Crystal & Symmetry & Case & experimental value & Functional & Remark & Result \\
\hline
CdHg4SSe4 & Imm2 & (010)-oriented surface, 4.3-Å-thick slab & - & HSE & - & EA 3.97 eV \\
Ca2CdI6 & C2/m & ultrathin sheet, thickness of 3 layers & - & r2SCAN+D3(BJ)-ATM & - & EA 3.75 eV \\
AlSiY & P-62m & (10-10)-oriented surface, 6.0-Å-thick slab & - & PET-MAD-S 1.6 (machine-learned potential) & - & E_surf 1.16 J m⁻² \\
Co3Mn2Ni3 & P4mm & - & - & PBEsol+DMFT & - & maximum PM-phase persistent d-shell moment 3.067 μ_B; maximum equal-time d-shell moment 3.351 μ_B \\
AlCu2GaIr2Zr2 & P-4m2 & - & - & MACE-MPA-0 (machine-learned potential) & doubtful: this method may have relaxed the cell to another structure than the given one & average volume per atom 15.8 Å³/atom \\
Ag2CdS4Si & I-42m & - & - & r2SCAN+SOC & doubtful: it includes the strain energy of another functional's geometry & enthalpy of formation -0.58 eV/atom \\
hafnium germanate & P-421m & - & - & HISS & - & theoretical Eg (direct) 5.457 eV \\
LiLu3Na2Rh3Sb3 & Imm2 & - & - & HSE & - & theoretical energy gap 0.59 eV \\
Au5In2Sb2 & P-3m1 & (11-20)-oriented surface, 6.1-Å-thick slab & - & HSE & - & theoretical energy gap 0.00 eV \\
Ru3Ta & P63/mmc & - & - & rVV10 & - & enthalpy of formation -0.18 eV/atom \\
Ag4Al3GaS8 & C2 & - & - & PET-OMAD-S (machine-learned potential) & - & Voigt–Reuss–Hill shear modulus 19.25 GPa; Young's modulus (Voigt–Reuss–Hill average) 52.95 GPa; max. Γ phonon freq. (computed cell) 437.5 1/cm; formation energy referenced to the I-42d phases of AgGaS2 and AgAlS2 0.514 meV per atom; isotropic Poisson ratio (VRH) 0.375; vL (polycrystal) 4.790 km s⁻¹ \\
IrPd3Pt4 & C2/m & Ag atom occupying a Pd lattice site (next to 4 Pd and 8 Pt), 1 out of 12 & - & HISS & - & electronic density of states near the Fermi level (within about 0.4 eV) 0.879 states/eV per atom \\
CuSbTe & P213 & Cl substituting for Te, 1 in 8 & - & PBEsol+D3 & - & electronic density of states near the Fermi level (within about 0.4 eV) 0.508 states/eV per atom \\
Br2Cs2I4U & I4/mmm & - & - & r²SCAN & doubtful: the gap is so narrow that the bands may be inverted & hole effective mass mh* harmonically averaged over directions 2.126 m₀ \\
CaNi4Sb2 & P42/mnm & neutral Ni vacancy, vs. pure elements, 28 atoms/cell & - & MACE-MPA-0 (machine-learned potential) & - & E_f 0.64 eV \\
cadmium diarsenide & I4122 & Cu atom occupying an As lattice site, 1 out of 16 & - & r²SCAN & - & unit cell dimension a 8.073 Å; length of lattice vector c 4.659 Å; average distance from the dopant site to its 4 nearest neighbors 2.572 Å; relative variation of the volume per atom -0.528 % \\
ZnTe & R-3m & sheet, 3 layers & ZnTe (cubic): ionisation energy = 5.76 eV (298 K, photoelectric threshold) & PBEsol+D3(BJ) & - & VBM depth below vacuum 5.10 eV \\
Ba5Bi3 & P63/mcm & Pb atom occupying a Bi lattice site, 1 out of 12 & - & r²SCAN & - & unit cell dimension a 10.29 Å; length of lattice vector c 7.960 Å; average distance from the dopant site to its 11 nearest neighbors 3.914 Å; relative variation of the volume per atom 0.237 % \\
Cr4Se8Sn & R-3m & neutral Se vacancy (site 2 of 2), 26 atoms/cell & - & GGA-PBEsol & - & total magnetic moment per cell 22.16 μ_B; largest local spin magnetic moment μ_spin 2.929 μ_B \\
BaCu4P2 & C2/m & (110)-oriented surface, 3.8-Å-thick slab & - & HSE & - & theoretical energy gap 0.00 eV \\
Zr3Co2Au & P4/mmm & - & - & HSE12s & - & spin polarization P close to the Fermi level 29.06 %; largest local spin magnetic moment μ_spin 1.927 μ_B \\
Ag2GeMgTe4 & I-42m & (100)-oriented surface, 6.3-Å-thick slab & - & HSE & - & EA 3.75 eV \\
HfMo3Si8Ti4 & Pmm2 & As atom occupying a Si lattice site (site 2 of 4), 1 out of 16 & - & r²SCAN & - & electronic density of states near the Fermi level (within about 0.4 eV) 0.539 states/eV per atom \\
CdFHO & Pmn21 & - & - & GGA-PBEsol & - & enthalpy of formation -1.54 eV/atom \\
F6LiRu & P312 & neutral F vacancy, 24 atoms/cell & - & HSE & - & theoretical energy gap between occupied and unoccupied states 1.588 eV; total magnetic moment per cell 8 μ_B; largest local spin magnetic moment μ_spin 2.281 μ_B \\
AsIn4P2Sb & P3m1 & - & - & r²SCAN & - & unit cell dimension a 4.315 Å; length of lattice vector c 14.23 Å \\
C3Cr2NTi2 & R-3m & (11-20)-oriented surface, 7.3-Å-thick slab & - & HSE & doubtful: it includes the strain energy of another functional's geometry & E_surf 2.80 J m⁻² \\
GeRhSc2Si & C2/m & (010)-oriented surface, 8.0-Å-thick slab & - & vdW-DF3-opt1 & - & electron work function 4.24 eV \\
OsSbTe & P21/c & (110) surface, 8.9 Å film & - & HSE & - & theoretical energy gap 0.00 eV \\
RhSrZn & P4/nmm & - & - & r²SCAN & - & unit cell dimension a 4.541 Å; length of lattice vector c 6.864 Å; density 6.006 g/cm³; avg. NN distance rNN 2.714 Å; minimum distance between any two atoms 2.532 Å \\
Rb2ZnP2Se6 & P-1 & neutral Rb vacancy (7-fold site), 44-atom cell & - & GGA-PBEsol & doubtful: the result may have an error that comes from the set-up or the analysis & average outward displacement of the defect's nearest neighbors -0.008 Å \\
Ag2Cl6InNa & R3 & Cd atom occupying an In lattice site, 14.3% Cd-doped & - & GGA-PBEsol & - & total magnetic moment per cell 0.997 μ_B; largest local spin magnetic moment μ_spin 0.091 μ_B \\